Relaxed structures from a DFT study of these cases:
- an N dangling bond (backed by two Si) with Se in place of the N near the interface of Si3N4 on the polar faces of GaN
- an N dangling bond (backed by two Si) near the interface of Si3N4 on the polar faces of GaN

They can include metastable forms and reference structures, such as a clean host or a free molecule. Learned potentials proposed many of the starting structures, and made any amorphous part.

A periodic cell (Ga75H20N145SeSi50, charge +2), relaxed in HSE06:
291
Lattice="11.4786 0 0 -0.4415 11.4701 0 -0.2932 -0.2245 23.9293" pbc="T T T"
H 7.284 10.326 0.015
N 10.092 1.293 0.567
N 0.012 6.693 0.567
N 9.161 4.479 0.716
N 6.981 2.01 0.835
N 6.119 5.015 0.767
N 10.522 9.692 0.819
N 4.302 11.109 0.781
N 1.669 0.48 0.871
N 3.85 2.753 0.882
N 0.753 3.625 0.911
N 3.042 5.807 0.893
N 8.294 7.406 0.939
N 5.253 8.108 0.905
N 2.151 8.894 0.853
N 7.414 10.447 1.006
Ga 8.684 2.579 1.349
Ga 0.419 1.733 1.438
Ga 4.738 6.292 1.436
Ga 1.774 7.065 1.399
Ga 10.12 7.891 1.386
Ga 0.833 10.224 1.421
Ga 9.214 10.989 1.405
Ga 6.525 0.312 1.468
Ga 3.368 0.931 1.478
Ga 5.688 3.213 1.454
Ga 2.591 4.123 1.523
Ga 10.927 4.933 1.465
Ga 7.817 5.619 1.493
Ga 3.904 9.362 1.511
Ga 6.981 8.655 1.572
N 8.781 2.537 3.322
N 10.095 7.871 3.335
N 9.208 10.96 3.346
N 6.526 0.214 3.413
N 3.468 0.963 3.42
N 0.346 1.765 3.381
N 5.647 3.282 3.401
N 2.564 4.019 3.446
N 10.951 4.858 3.374
N 7.86 5.576 3.402
N 4.807 6.332 3.398
N 1.682 7.107 3.373
N 3.901 9.38 3.424
N 0.806 10.145 3.384
N 6.993 8.636 3.47
Ga 1.679 0.466 4.02
Ga 10.08 1.262 4.032
Ga 6.995 2.011 3.997
Ga 0.794 3.537 4.034
Ga 9.196 4.301 4.022
Ga 3.018 5.826 4.01
Ga -0.062 6.625 4.045
Ga 8.34 7.359 4.04
Ga 2.114 8.878 4.042
Ga 10.528 9.663 4.011
Ga 7.438 10.442 4.039
Ga 3.895 2.747 4.057
Ga 6.091 5.05 4.05
Ga 5.221 8.097 4.07
Ga 4.337 11.17 4.072
N 1.683 0.455 5.982
N 10.086 1.225 5.981
N 6.998 1.983 5.956
N 3.896 2.738 6
N 0.802 3.51 5.979
N 9.206 4.277 5.961
N 6.109 5.031 5.984
N 3.018 5.801 5.965
N -0.073 6.581 5.982
N 8.337 7.343 5.973
N 5.223 8.089 5.998
N 2.124 8.871 5.985
N 10.526 9.645 5.958
N 7.445 10.41 5.979
N 4.337 11.157 6.011
Ga 6.551 0.203 6.616
Ga 3.442 0.96 6.638
Ga 0.376 1.728 6.642
Ga 8.754 2.492 6.604
Ga 5.665 3.242 6.611
Ga 2.572 4.019 6.616
Ga 10.972 4.787 6.61
Ga 7.876 5.553 6.584
Ga 4.777 6.296 6.615
Ga 1.706 7.077 6.604
Ga 10.096 7.873 6.618
Ga 6.997 8.616 6.59
Ga 3.893 9.363 6.615
Ga 0.807 10.147 6.637
Ga 9.21 10.906 6.621
N 7.877 5.543 8.518
N 1.713 7.052 8.541
N 6.995 8.596 8.528
N 3.898 9.328 8.55
N 6.544 0.169 8.573
N 3.443 0.943 8.594
N 0.387 1.703 8.612
N 8.754 2.476 8.551
N 5.661 3.217 8.56
N 2.573 3.992 8.573
N 10.987 4.766 8.558
N 4.783 6.263 8.56
N 10.107 7.878 8.563
N 0.82 10.126 8.607
N 9.214 10.884 8.573
Ga 9.201 4.277 9.134
Ga -0.057 6.572 9.144
Ga 8.334 7.328 9.132
Ga 5.235 8.052 9.145
Ga 10.08 1.201 9.189
Ga 6.988 1.956 9.186
Ga 3.894 2.727 9.222
Ga 0.828 3.49 9.243
Ga 6.127 4.996 9.165
Ga 3.012 5.769 9.207
Ga 2.141 8.82 9.2
Ga 7.445 10.364 9.177
Ga 4.314 11.109 9.17
Ga 1.706 0.421 9.289
Ga 10.542 9.651 9.278
N 8.35 7.331 11.048
N 10.057 1.197 11.127
N 9.198 4.297 11.06
N 6.148 4.947 11.118
N -0.063 6.58 11.067
N 5.251 7.991 11.083
N 2.162 8.756 11.142
N 7.44 10.335 11.138
N 4.274 11.039 11.108
N 6.988 1.921 11.154
N 3.896 2.718 11.187
N 0.82 3.483 11.246
N 3.008 5.739 11.159
N 1.723 0.393 11.3
N 10.556 9.694 11.305
Ga 6.492 0.098 11.662
Ga 8.769 2.519 11.684
Ga 10.953 4.819 11.65
Ga 7.879 5.578 11.718
Ga 4.797 6.198 11.71
Ga 10.097 7.852 11.726
Ga 7 8.536 11.702
Ga 3.933 9.221 11.735
Ga 3.514 0.919 11.84
Ga 0.334 1.669 11.828
Ga 5.672 3.185 11.764
Ga 1.674 6.989 11.799
Ga 9.127 10.951 11.847
Ga 2.589 3.996 11.923
Ga 0.941 10.026 11.931
H 3.948 1.124 13.447
H 0.066 1.55 13.385
N 6.145 -0.089 13.485
N 8.94 2.893 13.539
N 10.815 5.096 13.628
N 8.109 5.709 13.639
N 4.982 6.003 13.622
N 10.022 7.732 13.625
N 6.99 8.189 13.592
N 1.421 6.971 13.738
N 4.085 8.565 13.734
N 2.882 4.14 13.84
N 1.621 9.619 13.803
N 9.028 -0.066 13.884
N 5.563 3.089 13.881
H 0.035 4.453 13.977
H 6.516 3.384 14.12
Si 9.153 4.491 14.092
Si 8.421 7.349 14.14
H 4.267 9.501 14.119
Si 5.511 7.508 14.193
Si -0.204 6.751 14.266
H 0.313 2.699 14.384
Si 4.492 4.562 14.367
Si 2.416 8.184 14.431
H 9.363 10.945 14.429
Si 5.656 1.274 14.452
Si 6.979 11.102 14.569
Si 8.822 1.635 14.667
N 1.747 0.658 15.022
Si 0.943 10.461 15.021
N 7.25 1.304 15.23
N 0.532 3.061 15.327
Si 2.126 3.792 15.32
N 10.743 10.746 15.413
N 4.75 0.395 15.785
Si 0.149 0.991 15.788
N 9.171 4.267 15.77
N 8.485 7.829 15.837
Si 3.15 1 15.888
N 10.039 1.715 15.895
N 5.716 7.57 15.914
N 6.611 10.12 15.897
N 3.259 2.638 15.968
N -0.409 6.737 16.017
N 4.589 4.753 16.108
N 2.821 7.903 16.144
Si 10.498 3.337 16.257
H 9.041 5.086 16.348
N 1.844 5.145 16.412
Si 7.05 8.54 16.407
N 1.264 9.868 16.654
Si 9.827 7.621 16.872
Si 4.384 7.871 16.88
Si 5.298 10.814 16.854
H 6.292 2.015 17.036
Si 4.42 3.294 17.039
Si -0.329 10.338 17.042
Si 3.349 5.389 17.191
Si 0.408 5.69 17.174
N 4.222 9.549 17.432
N 0.424 0.582 17.53
Si 2.484 9.111 17.503
N 5.574 2.285 17.715
N 10.989 4.123 17.679
N 10.295 9.093 17.795
H 6.827 6.049 17.87
Se 2.197 0.698 18.027
N 6.813 0.1 18.134
N 9.418 6.491 18.098
N 4.031 6.662 18.102
N 7.106 8.767 18.127
N 3.38 3.998 18.24
H 9.462 1.817 18.404
N 0.593 6.755 18.568
Si 7.96 6.007 18.81
Si 7.371 10.365 18.809
Si 5.881 1.258 19.125
Si 2.543 2.824 19.088
Si 10.059 3.863 19.17
N 9.751 2.121 19.337
N 2.105 8.877 19.279
N 8.369 4.432 19.366
Si 10.571 6.564 19.387
Si 10.153 9.401 19.509
N 8.992 10.75 19.451
Si 6.512 8.138 19.688
Si 4.266 6.282 19.819
N 4.93 -0.051 19.934
Si 1.598 7.303 19.912
N 3.795 2.276 20.082
N 1.233 3.077 20.138
N 10.921 5.033 20.116
N 5.421 4.892 20.151
N 4.904 7.945 20.237
Si 9.714 0.747 20.345
N 2.549 5.899 20.294
N 7.52 6.897 20.255
N 9.905 7.891 20.252
N 6.633 9.792 20.266
N 6.391 2.464 20.355
Si 7.102 4.055 20.443
N 0.001 9.987 20.454
Si 1.73 10.104 20.55
N 2.115 0.359 20.742
Si 4.883 3.358 20.746
Si 1.102 4.743 20.701
Si 4.764 9.761 20.766
Si 3.769 0.747 20.868
H -0.364 10.711 21.074
Si 1.102 1.624 21.238
Si 8.726 7.463 21.434
H 0.106 8.269 21.437
N 10.985 0.927 21.53
N 0.673 7.428 21.526
N 3.166 9.918 21.649
H 7.668 1.141 21.714
N 8.518 0.561 21.788
Si 7.21 10.074 21.865
N 7.37 4.321 22.176
N 8.226 8.838 22.299
N 4.519 3.653 22.4
N 0.779 4.935 22.391
N 9.539 6.129 22.363
N 5.548 10.213 22.368
N 4.13 0.99 22.512
H 5.492 6.13 22.545
N 1.706 2.398 22.643
N 10.155 3.161 22.61
Si -0.178 6.329 22.686
Si 9.847 1.436 22.793
Si 8.96 4.498 22.879
Si 5.786 4.739 22.951
Si 4.065 10.864 22.974
Si 3.452 2.449 23.102
Si 0.423 3.466 23.134
H 10.157 9.463 23.731
H 4.991 7.916 23.817
H 1.91 8.666 23.763
H 7.959 7.297 23.858

A periodic cell (Ga75H20N145SeSi50, charge +1, net moment 1 μB), relaxed in HSE06:
291
Lattice="11.4786 0 0 -0.4415 11.4701 0 -0.2932 -0.2245 23.9293" pbc="T T T"
H 7.253 10.306 0.028
N 10.163 1.244 0.452
N 0.024 6.654 0.555
N 9.184 4.421 0.689
N 6.999 1.974 0.82
N 6.139 4.991 0.776
N 2.169 8.867 0.845
N 10.542 9.652 0.797
N 4.314 11.086 0.802
N 1.693 0.446 0.86
N 3.848 2.731 0.874
N 0.757 3.588 0.867
N 3.056 5.785 0.885
N 8.309 7.37 0.936
N 5.267 8.083 0.908
N 7.423 10.411 1.016
Ga 8.74 2.513 1.268
Ga 9.234 10.982 1.331
Ga 0.409 1.691 1.374
Ga 5.703 3.182 1.432
Ga 10.944 4.895 1.436
Ga 4.752 6.268 1.429
Ga 1.783 7.04 1.379
Ga 10.133 7.861 1.369
Ga 0.846 10.195 1.401
Ga 6.541 0.28 1.467
Ga 3.381 0.908 1.472
Ga 2.584 4.099 1.492
Ga 7.85 5.577 1.472
Ga 3.919 9.336 1.512
Ga 7 8.623 1.57
N 0.358 1.747 3.345
N 8.801 2.512 3.278
N 10.107 7.854 3.323
N 9.222 10.944 3.305
N 6.538 0.2 3.413
N 3.479 0.951 3.416
N 5.659 3.266 3.384
N 2.571 4.007 3.425
N 10.966 4.842 3.351
N 7.877 5.556 3.388
N 4.817 6.319 3.394
N 1.692 7.094 3.36
N 3.912 9.366 3.425
N 0.818 10.129 3.37
N 7.005 8.617 3.471
Ga 1.685 0.455 3.994
Ga 10.094 1.242 3.997
Ga 7.017 2 3.968
Ga 3.904 2.738 4.037
Ga 0.802 3.516 4.006
Ga 9.211 4.274 3.992
Ga 6.105 5.035 4.03
Ga 3.026 5.812 3.993
Ga -0.051 6.609 4.026
Ga 8.353 7.34 4.025
Ga 2.123 8.865 4.03
Ga 10.534 9.653 3.983
Ga 7.459 10.43 4.015
Ga 5.232 8.085 4.066
Ga 4.347 11.159 4.064
N 7.009 1.986 5.937
N 9.216 4.275 5.939
N 10.531 9.645 5.94
N 1.689 0.456 5.964
N 10.095 1.223 5.957
N 3.904 2.741 5.985
N 0.809 3.51 5.959
N 6.117 5.032 5.969
N 3.023 5.804 5.954
N -0.065 6.582 5.969
N 8.345 7.342 5.963
N 5.229 8.092 5.997
N 2.132 8.872 5.976
N 7.456 10.411 5.964
N 4.345 11.157 6.005
Ga 6.562 0.206 6.598
Ga 3.448 0.963 6.621
Ga 0.382 1.73 6.621
Ga 8.766 2.492 6.583
Ga 5.675 3.243 6.592
Ga 2.578 4.022 6.6
Ga 10.98 4.788 6.592
Ga 7.885 5.552 6.567
Ga 4.785 6.297 6.603
Ga 1.714 7.082 6.596
Ga 10.104 7.876 6.602
Ga 7.005 8.62 6.577
Ga 3.897 9.367 6.612
Ga 0.811 10.149 6.619
Ga 9.219 10.91 6.606
N 8.762 2.492 8.534
N 5.667 3.232 8.544
N 10.993 4.784 8.544
N 7.88 5.558 8.504
N 1.718 7.076 8.538
N 6.997 8.615 8.521
N 6.55 0.186 8.561
N 3.447 0.959 8.577
N 0.391 1.722 8.593
N 2.579 4.011 8.56
N 4.788 6.28 8.551
N 10.109 7.895 8.551
N 3.896 9.346 8.551
N 0.819 10.139 8.59
N 9.219 10.902 8.565
Ga 9.206 4.294 9.121
Ga -0.054 6.592 9.135
Ga 8.336 7.346 9.119
Ga 5.236 8.072 9.138
Ga 10.088 1.221 9.18
Ga 6.996 1.974 9.171
Ga 3.897 2.742 9.209
Ga 0.834 3.508 9.233
Ga 6.129 5.012 9.153
Ga 3.015 5.79 9.199
Ga 2.137 8.847 9.209
Ga 7.449 10.385 9.171
Ga 4.319 11.131 9.165
Ga 1.706 0.435 9.27
Ga 10.547 9.668 9.27
N 9.199 4.328 11.047
N 8.345 7.362 11.037
N 10.064 1.231 11.12
N 6.997 1.954 11.139
N 6.142 4.974 11.108
N -0.062 6.621 11.057
N 5.248 8.027 11.08
N 7.44 10.372 11.139
N 4.281 11.076 11.106
N 3.897 2.741 11.171
N 0.829 3.519 11.232
N 3.007 5.784 11.151
N 2.15 8.809 11.166
N 1.715 0.414 11.255
N 10.556 9.724 11.304
Ga 10.959 4.854 11.642
Ga 6.493 0.141 11.664
Ga 8.777 2.551 11.678
Ga 5.67 3.206 11.745
Ga 7.874 5.608 11.706
Ga 4.798 6.232 11.708
Ga 10.09 7.882 11.724
Ga 6.999 8.571 11.696
Ga 3.932 9.263 11.732
Ga 3.489 0.944 11.84
Ga 0.35 1.703 11.829
Ga 1.672 7.032 11.806
Ga 9.136 10.985 11.834
Ga 2.602 4.034 11.915
Ga 0.929 10.083 11.965
H 3.721 1.09 13.439
H 0.182 1.538 13.374
N 6.169 0.008 13.498
N 8.951 2.933 13.535
N 10.786 5.177 13.583
N 8.078 5.751 13.627
N 5.005 6.064 13.616
N 9.991 7.796 13.626
N 6.977 8.255 13.591
N 1.397 7.076 13.738
N 4.053 8.643 13.738
N 2.943 4.226 13.811
N 9.05 -0.022 13.909
N 5.586 3.111 13.874
N 1.554 9.75 13.913
H -0.025 4.516 13.996
H 6.548 3.403 14.085
Si 9.149 4.55 14.071
Si 8.395 7.39 14.139
H 4.25 9.575 14.126
Si 5.492 7.578 14.191
Si -0.229 6.809 14.255
H 0.418 2.664 14.435
Si 4.538 4.614 14.363
Si 5.712 1.337 14.512
Si 2.381 8.285 14.464
H 9.344 10.952 14.458
Si 6.995 11.145 14.588
Si 8.864 1.691 14.683
N 0.531 3.373 15.165
Si 0.836 10.5 15.186
N 7.3 1.345 15.278
Si 2.139 3.907 15.272
N 1.516 0.722 15.363
N 9.191 4.301 15.742
N 10.628 10.635 15.651
N 4.731 0.453 15.767
N 8.459 7.828 15.849
Si 3.097 1.067 15.944
N 10.103 1.817 15.902
N 3.252 2.699 15.91
N 5.692 7.624 15.906
N 6.605 10.153 15.904
N -0.404 6.767 16.008
N 4.657 4.764 16.106
Si -0.084 0.79 16.198
Si 10.597 3.448 16.18
N 2.808 7.994 16.161
H 9.016 5.09 16.348
N 1.93 5.241 16.407
Si 7.036 8.565 16.429
N 1.217 9.888 16.794
Si 9.79 7.558 16.887
Si 4.374 7.917 16.891
Si 5.292 10.854 16.871
Si 4.447 3.286 17.005
H 6.324 2.009 17.066
Si 3.423 5.392 17.205
Si 0.475 5.748 17.155
Si -0.39 10.169 17.257
N 4.221 9.592 17.465
N 11.063 4.207 17.617
Si 2.487 9.14 17.569
N 5.589 2.283 17.723
H 6.803 6.046 17.848
N 10.26 8.911 17.917
N -0.058 0.326 17.971
Se 2.581 0.694 18.117
N 9.394 6.423 18.093
N 4.06 6.688 18.105
N 7.074 8.771 18.144
N 6.826 0.111 18.157
N 3.439 3.99 18.226
H 8.777 2.128 18.644
N 0.593 6.758 18.581
Si 7.923 5.987 18.802
Si 7.366 10.364 18.861
N 9.679 2.209 19.102
Si 2.629 2.819 19.089
Si 10.061 3.9 19.056
Si 5.903 1.254 19.161
N 8.35 4.417 19.338
N 2.11 8.861 19.323
Si 10.395 0.699 19.431
Si 10.559 6.529 19.375
N 8.991 10.701 19.444
Si 10.099 9.304 19.613
Si 6.507 8.132 19.716
Si 4.272 6.285 19.834
Si 1.594 7.28 19.932
N 4.968 -0.049 19.984
N 1.246 3.054 20.046
N 10.915 4.998 20.083
N 3.782 2.299 20.195
N 5.415 4.899 20.174
N 7.496 6.862 20.249
N 6.386 2.479 20.349
N 2.551 5.875 20.279
N 9.887 7.792 20.311
N 4.898 7.936 20.265
N 6.65 9.767 20.311
Si 7.112 4.043 20.443
N -0.025 9.917 20.527
Si 1.722 10.067 20.598
N 2.133 0.321 20.71
Si 1.089 4.702 20.66
Si 4.902 3.368 20.786
Si 4.788 9.734 20.821
Si 3.781 0.728 20.896
H -0.393 10.698 21.082
N 10.981 0.94 21.159
Si 1.115 1.608 21.154
N 0.682 7.383 21.544
Si 8.69 7.383 21.471
H 0.118 8.227 21.477
N 3.16 9.894 21.678
Si 7.271 10.106 21.917
N 8.366 0.294 22.154
N 7.369 4.298 22.174
N 8.208 8.759 22.314
N 4.531 3.641 22.437
N 0.756 4.864 22.356
N 9.538 6.045 22.366
N 5.543 10.149 22.404
H 7.563 0.826 22.505
N 4.125 0.956 22.541
Si 9.799 1.269 22.532
N 10.132 3.046 22.536
N 1.686 2.344 22.594
H 5.509 6.12 22.567
Si -0.183 6.267 22.672
Si 8.973 4.407 22.848
Si 5.8 4.727 22.962
Si 4.077 10.826 22.993
Si 3.444 2.423 23.092
Si 0.378 3.384 23.084
H 10.177 9.409 23.708
H 5.011 7.909 23.82
H 1.935 8.642 23.755
H 7.968 7.295 23.856

A periodic cell (Ga75H20N145SeSi50), relaxed in HSE06:
291
Lattice="11.4786 0 0 -0.4415 11.4701 0 -0.2932 -0.2245 23.9293" pbc="T T T"
H 7.237 10.323 0.033
N 10.168 1.25 0.45
N 0.032 6.655 0.55
N 9.191 4.424 0.691
N 7.003 1.979 0.831
N 6.149 5 0.788
N 2.175 8.872 0.844
N 10.547 9.656 0.794
N 4.318 11.088 0.812
N 1.697 0.45 0.87
N 3.847 2.736 0.874
N 0.763 3.593 0.86
N 3.062 5.792 0.893
N 8.315 7.376 0.935
N 5.272 8.088 0.911
N 7.426 10.417 1.019
Ga 8.748 2.516 1.26
Ga 9.238 10.989 1.322
Ga 0.411 1.699 1.366
Ga 5.703 3.189 1.425
Ga 10.952 4.899 1.428
Ga 4.761 6.273 1.428
Ga 1.786 7.045 1.373
Ga 10.14 7.863 1.359
Ga 0.85 10.199 1.397
Ga 6.541 0.284 1.468
Ga 3.388 0.914 1.466
Ga 2.587 4.102 1.486
Ga 7.86 5.582 1.472
Ga 3.923 9.341 1.513
Ga 7.006 8.63 1.566
N 0.361 1.754 3.343
N 8.805 2.518 3.277
N 10.971 4.848 3.347
N 10.112 7.859 3.319
N 9.226 10.949 3.302
N 6.541 0.205 3.416
N 3.483 0.957 3.416
N 5.662 3.272 3.383
N 2.574 4.013 3.424
N 7.883 5.562 3.389
N 4.821 6.326 3.396
N 1.696 7.1 3.359
N 3.915 9.37 3.428
N 0.821 10.133 3.369
N 7.009 8.622 3.47
Ga 1.688 0.462 3.987
Ga 10.098 1.248 3.993
Ga 7.021 2.007 3.963
Ga 3.907 2.744 4.033
Ga 0.806 3.521 4.002
Ga 9.217 4.279 3.988
Ga 6.11 5.04 4.027
Ga 3.029 5.818 3.988
Ga -0.047 6.614 4.022
Ga 8.358 7.346 4.023
Ga 2.125 8.87 4.029
Ga 10.537 9.658 3.979
Ga 7.464 10.436 4.012
Ga 5.237 8.091 4.065
Ga 4.35 11.165 4.063
N 7.012 1.992 5.933
N 9.219 4.281 5.937
N 10.534 9.651 5.937
N 1.692 0.462 5.96
N 10.098 1.228 5.955
N 3.906 2.748 5.982
N 0.812 3.517 5.956
N 6.12 5.039 5.966
N 3.026 5.811 5.951
N -0.062 6.588 5.966
N 8.349 7.349 5.961
N 5.232 8.098 5.996
N 2.134 8.878 5.975
N 7.46 10.417 5.962
N 4.348 11.162 6.004
Ga 6.565 0.212 6.595
Ga 3.45 0.969 6.619
Ga 0.385 1.736 6.618
Ga 8.768 2.497 6.58
Ga 5.677 3.249 6.589
Ga 2.581 4.029 6.598
Ga 10.984 4.794 6.59
Ga 7.888 5.558 6.565
Ga 4.787 6.303 6.602
Ga 1.716 7.088 6.596
Ga 10.107 7.883 6.602
Ga 7.009 8.627 6.577
Ga 3.9 9.373 6.611
Ga 0.813 10.155 6.618
Ga 9.222 10.915 6.605
N 8.764 2.498 8.53
N 5.668 3.239 8.539
N 10.995 4.792 8.54
N 7.881 5.565 8.501
N 4.789 6.287 8.548
N 1.72 7.083 8.536
N 10.111 7.903 8.55
N 6.999 8.622 8.518
N 3.897 9.352 8.548
N 6.553 0.192 8.556
N 3.449 0.965 8.573
N 0.393 1.729 8.589
N 2.581 4.019 8.556
N 0.82 10.145 8.587
N 9.221 10.907 8.562
Ga 9.208 4.301 9.118
Ga -0.052 6.6 9.136
Ga 8.337 7.353 9.12
Ga 5.237 8.078 9.14
Ga 10.09 1.226 9.18
Ga 6.997 1.981 9.169
Ga 3.899 2.749 9.209
Ga 0.837 3.515 9.233
Ga 6.13 5.018 9.153
Ga 3.016 5.797 9.201
Ga 2.138 8.854 9.212
Ga 7.452 10.391 9.173
Ga 4.321 11.137 9.164
Ga 1.708 0.441 9.27
Ga 10.549 9.676 9.277
N 9.201 4.337 11.04
N 8.345 7.37 11.034
N 10.064 1.237 11.116
N 6.996 1.961 11.131
N 6.142 4.979 11.106
N 3.008 5.793 11.149
N -0.062 6.629 11.056
N 5.247 8.033 11.078
N 7.443 10.377 11.135
N 4.283 11.081 11.099
N 1.714 0.42 11.247
N 3.897 2.75 11.165
N 0.831 3.527 11.226
N 2.151 8.817 11.165
N 10.556 9.732 11.306
Ga 10.96 4.861 11.643
Ga 6.495 0.147 11.664
Ga 8.776 2.56 11.672
Ga 7.874 5.614 11.706
Ga 4.799 6.238 11.713
Ga 10.09 7.89 11.73
Ga 6.999 8.578 11.7
Ga 3.932 9.27 11.739
Ga 3.489 0.949 11.839
Ga 0.351 1.71 11.828
Ga 5.67 3.21 11.753
Ga 1.672 7.041 11.812
Ga 9.134 10.995 11.849
Ga 2.605 4.042 11.921
Ga 0.932 10.091 11.979
H 3.719 1.089 13.422
H 0.19 1.545 13.369
N 6.176 0.012 13.492
N 8.94 2.944 13.523
N 10.785 5.183 13.576
N 8.076 5.756 13.622
N 5.01 6.07 13.617
N 9.986 7.8 13.628
N 6.973 8.259 13.59
N 1.392 7.088 13.738
N 4.05 8.652 13.734
N 2.949 4.242 13.807
N 9.052 -0.018 13.897
N 5.592 3.114 13.861
N 1.551 9.764 13.908
H -0.027 4.522 13.998
H 6.555 3.399 14.073
Si 9.149 4.557 14.068
Si 8.389 7.394 14.144
H 4.247 9.581 14.13
Si 5.486 7.586 14.196
Si -0.231 6.813 14.259
H 0.437 2.667 14.448
Si 4.545 4.616 14.369
Si 5.709 1.336 14.517
Si 2.372 8.302 14.47
H 9.353 10.966 14.458
Si 6.998 11.15 14.589
Si 8.867 1.7 14.671
N 0.541 3.399 15.153
Si 0.821 10.515 15.183
N 7.306 1.351 15.27
Si 2.155 3.91 15.277
N 1.5 0.731 15.365
N 10.607 10.632 15.609
N 9.196 4.31 15.735
N 4.732 0.466 15.752
N 10.112 1.835 15.867
N 3.274 2.704 15.887
N 5.678 7.636 15.907
N 8.447 7.822 15.852
N 6.603 10.161 15.906
Si 3.077 1.072 15.999
N -0.407 6.761 16.008
N 4.675 4.757 16.106
Si -0.105 0.78 16.214
Si 10.606 3.455 16.171
N 2.798 8.019 16.159
H 9.02 5.095 16.345
N 1.947 5.243 16.417
Si 7.026 8.571 16.435
N 1.168 9.875 16.783
Si 9.783 7.551 16.889
Si 4.356 7.929 16.896
Si 5.278 10.873 16.871
Si 4.47 3.264 17.005
H 6.402 2.048 17.083
Si 3.445 5.371 17.219
Si 0.485 5.746 17.156
Si -0.448 10.169 17.233
N 4.213 9.604 17.464
N 11.062 4.207 17.614
Si 2.467 9.184 17.565
N 5.659 2.318 17.73
N -0.229 0.284 17.924
H 6.8 6.044 17.856
N 10.231 8.902 17.914
Se 2.692 0.714 18.122
N 9.391 6.413 18.093
N 4.066 6.685 18.102
N 6.825 0.105 18.165
N 3.468 3.972 18.23
N 7.06 8.765 18.15
H 8.772 2.143 18.628
N 0.592 6.76 18.579
Si 7.922 5.986 18.807
Si 7.357 10.354 18.875
N 9.66 2.21 19.116
Si 2.663 2.762 19.066
Si 10.064 3.894 19.057
Si 5.911 1.257 19.169
N 8.353 4.422 19.348
N 2.112 8.865 19.321
Si 10.369 0.68 19.397
Si 10.56 6.522 19.372
N 8.967 10.676 19.498
Si 10.098 9.302 19.615
Si 6.496 8.124 19.722
Si 4.27 6.288 19.833
Si 1.597 7.285 19.925
N 1.259 3.046 20.021
N 5.021 -0.035 20.052
N 10.923 4.993 20.081
N 5.417 4.913 20.195
N 3.763 2.332 20.272
N 2.551 5.875 20.271
N 7.498 6.863 20.254
N 9.894 7.785 20.312
N 4.891 7.932 20.273
N 6.642 9.752 20.325
N 6.384 2.491 20.364
Si 7.111 4.049 20.446
N -0.021 9.914 20.528
Si 1.105 4.686 20.64
Si 1.729 10.076 20.59
N 2.15 0.321 20.719
Si 4.904 3.383 20.809
Si 4.797 9.748 20.834
Si 3.797 0.743 20.904
N 10.981 0.942 21.144
Si 1.121 1.612 21.128
H -0.388 10.706 21.068
N 0.691 7.387 21.546
Si 8.696 7.382 21.469
H 0.134 8.237 21.482
N 3.167 9.886 21.689
Si 7.276 10.096 21.923
N 8.371 0.287 22.165
N 7.375 4.306 22.182
N 0.766 4.861 22.344
N 8.216 8.749 22.326
N 9.547 6.043 22.367
N 5.554 10.133 22.434
H 7.569 0.819 22.517
Si 9.809 1.267 22.509
N 10.134 3.047 22.537
N 4.547 3.654 22.468
N 4.124 0.953 22.564
N 1.684 2.341 22.587
H 5.525 6.136 22.586
Si -0.172 6.265 22.656
Si 8.981 4.409 22.845
Si 5.812 4.739 22.97
Si 4.081 10.824 22.996
Si 3.445 2.426 23.084
Si 0.384 3.383 23.072
H 10.182 9.412 23.705
H 5.015 7.921 23.823
H 1.944 8.65 23.754
H 7.973 7.305 23.855
